DFT results

InGaZnO<sub>4</sub> in the amorphous phase, Zn atom (bonded to 4 O; 3.28 Å from the defect) at interstitial H (charge +1; as a hydroxyl; nearest metals Ga at 2.4 Å, Ga at 2.5 Å, In at 2.5 Å, In at 2.6 Å and Zn at 3.3 Å)
functional: HSE06 on r2SCAN geometries
remark: such values missed their lab check; a learned potential made the glass
quadrupole coupling C_Q of ⁶⁷Zn: -21.3 MHz